Simulation summary

At the r2SCAN+rVV10 level, the antipolar Pbca phase of ZrO$_2$ with Sc and Ta substituted on 6.25% and 6.25% of the cation sites, respectively (stress-free, one quasi-random Zr28Sc2Ta2O64 cell) (remark: not checked against measurements) shows a shortest edge of the pseudocubic cell of 5.016 Å, a middle edge of the pseudocubic cell of 5.070 Å and a longest edge of the pseudocubic cell of 5.245 Å. According to rev-vdW-DF2//r2SCAN+rVV10, the reaction AsH3(g) → AsH2* + H* (dissociative adsorption) at two neighbouring atoms of a step's edge (bare Si and bare Si) on 2×1-reconstructed Si(001) with unrebonded SB steps, otherwise H-terminated (4.73 nm² cell) (remark: r2SCAN+rVV10 missed its lab check on barriers; a spin crossing wasn't calculated) has an activation barrier (from the adsorbed state) of 0.06 eV, a transition-state energy (relative to the separated reactants) of -0.64 eV and a reverse barrier of 1.92 eV. At the LAK ΔSCF on r2SCAN geometries level, a Ga atom (neighbours O at 1.84, 1.86, 1.86 and 1.88 Å; nearest metal In at 3.01 Å) in amorphous InGaZnO4 (cooled at 270 K/ps) (defect-free, quenched sample 1) (remark: not checked against measurements; a learned potential made the glass) shows a core-level Ga 2p binding-energy shift (relative to its element's mean in the defect-free film) of -0.04 eV. According to r²SCAN, interstitial fluorine in the Σ9 (221)[1$\bar{1}$0] symmetrical tilt boundary of CsCl-structured NiAl (4.06 solute atoms per nm²) (remark: a lower structure may exist) has a shortest F-Al distance of 1.86 Å, a shortest F-Ni distance of 2.36 Å, a Bader charge of the F solute of -1.07 e and an expansion normal to the boundary, relative to the clean one of 0.22 Å. At the r2SCAN ΔSCF on r2SCAN+rVV10 geometries level, an O atom (in C9H17HfN2O3; bonded to O and C) of the adsorbed product of the step O-Hf(C5H5)(NMe2)2* + O3 → O-Hf(C5H5)(NMe2)(NMeCH2-OOOH)* (earlier: HfCp(NMe2)3 binds at O-H and loses NMe2 as HNMe2) on hydroxylated monoclinic HfO2(-111), with 2.3 terminal OH and 2.3 bridging OH per nm² (coverage 0.76 per nm²) (remark: its lab check passed, but had no case like this; the product may have lower forms; less sure, as electrons probably drifted into a level that the hole pulls down) shows a core-level O 1s binding energy (from the vacuum level of the adsorbate-free surface, calibrated to one measured line) of 538.69 eV, a core-level O 1s binding-energy shift (relative to the substrate's own line) of 3.49 eV and a final-state (screening) part of the O 1s shift (relative to the substrate's own line) of 0.84 eV. At the r²SCAN level, an O atom (bonded to 2 In and 2 Ga; to 1 In and 2 Ga without the defect; 2.58 Å from the defect) at interstitial H (charge -1; as H on metal; nearest metals Ga at 1.8 Å, In at 2.1 Å, Zn at 2.6 Å, Zn at 2.7 Å and In at 3.0 Å) in amorphous oxide with a metal composition of In:Ga:Zn = 2:1:1 (remark: such values missed their lab check; a learned potential made the glass; usually not the lowest form at this charge) shows a quadrupole coupling C_Q of ¹⁷O of 4.37 MHz and a field-gradient asymmetry η of 0.43. According to harmonic transition-state theory on r2SCAN+rVV10//rev-vdW-DF2, the elementary step cyclo[CCH$_2$CH(O)CHCHCH]* + O* -> cyclo[CCHCH(O)CHCHCH]* + OH* on the Mo(110) surface (remark: the same calculation in rev-vdW-DF2 missed its lab check on barriers) has a log10 of the forward rate constant in s⁻¹ (200 °C, per site at unit coverages) of -1.4, a log10 of the forward rate constant in s⁻¹ (300 °C, per site at unit coverages) of 1.2, a log10 of the forward rate constant in s⁻¹ (400 °C, per site at unit coverages) of 3.0 and a log10 of the backward rate constant in s⁻¹ (300 °C, per site at unit coverages) of 8.5. According to transition-state theory on HSE06-D3(BJ)//r2SCAN+rVV10, the etch step (*O)2Si(OH)2 + HF(g) → (*O)SiF(OH)2 + *OH (HF breaking the Si-O back bond; once the site has reacted with 1 H2O) on a-SiO$_2$ (4.1 OH/nm²) (at the Si that starts bonded to O at 1.61, O at 1.63, O at 1.63 and O at 1.63 Å, whose 1.63 Å bond breaks, 1.45 nm² cell) (remark: r2SCAN+rVV10 missed its lab check on barriers; one patch of a glass that a learned potential made; one site of one small amorphous model; the surface is metastable, as it has a lower form) has a log10 of the rate of crossing the barrier in s⁻¹ (from the gas at 1 Torr, per free site, 25 °C) of -11.5, a log10 of the rate of crossing the barrier in s⁻¹ (from the gas at 1 Torr, per free site, 250 °C) of -5.7, a log10 of the rate of crossing the barrier in s⁻¹ (from the gas at 1 Torr, per free site, 600 °C) of -2.6, a log10 of the rate constant of crossing the barrier in s⁻¹ (from the adsorbed state, 25 °C) of -10.3, a log10 of the rate constant of crossing the barrier in s⁻¹ (from the adsorbed state, 250 °C) of -0.8 and a log10 of the rate constant of crossing the barrier in s⁻¹ (from the adsorbed state, 600 °C) of 4.2. According to LAK on r2SCAN geometries, an O atom (bonded to 1 In and 2 Zn; 2.94 Å from the defect) at interstitial H (charge -1; as H on metal; nearest metals Ga at 1.7 Å, Zn at 2.0 Å, Zn at 2.4 Å, Zn at 2.8 Å and Zn at 3.2 Å) in amorphous In-Ga-Zn oxide (In:Ga:Zn = 2:1:3) (remark: such values missed their lab check; a learned potential made the glass; usually not the lowest form at this charge) has a quadrupole coupling C_Q of ¹⁷O of 4.16 MHz. According to PBEsol ΔSCF on r2SCAN+rVV10 geometries, a C atom (bonded to 2 H, O and C) of intact adsorbed EtOH on bare α-Al2O3(0001) (coverage 0.73 per nm²) has a core-level C 1s binding energy (from the vacuum level of the adsorbate-free surface, calibrated to one measured line) of 292.51 eV. At the a mean-field microkinetic model on rev-vdW-DF2 (worse than guessing on published processes) level, Ru thermal ALD on Ru(0001) with Ru(acac)2(CO)$_2$ as precursor and N$_2$O as co-reactant (doses: 10 Pa for 2 s then 100 Pa for 10 s, with 5 s purges, acac: acetylacetonate) (remark: this model missed its lab check; the model has no sink for the precursor's carbon, so any that stays limits growth; no sign that the precursor is stable; rests on which adsorbates are assumed to crowd each other; the precursor may go on decomposing, so the real window may end far lower; the film may be impure) shows a highest temperature of the ALD window (scanned from 50 to 400 °C) of 400 °C. At the transition-state theory on HSE06-D3(BJ)//r2SCAN+rVV10 level, the reaction N-H* + MoO2Cl2 → N-MoO2Cl* + HCl at a full inhibitor layer of 2,2,6,6-tetramethyl-3,5-heptanedione (enol) (bound by Hthd + NH2* → C11H19O2* + NH3; 1.7 per nm²), less one molecule per cell, on amorphous Si$_3$N$_4$ with surface densities of 4.3 NH$_2$ and 4.3 NH per nm² (1.16 nm² cell, gas at 10 Pa) (remark: not checked against measurements; its edge-sharing tetrahedra may be unusually reactive; one patch of a glass that a learned potential made; the reference layer relaxed to a lower form; the slab has a lower form; with estimated vibrations) shows a log10 of the net rate per site in s⁻¹, ignoring competing reactions (250 °C) of 2.5, a log10 of the net rate per site in s⁻¹, ignoring competing reactions (400 °C) of 2.1 and a log10 of the net rate per site in s⁻¹, ignoring competing reactions (550 °C) of 1.7.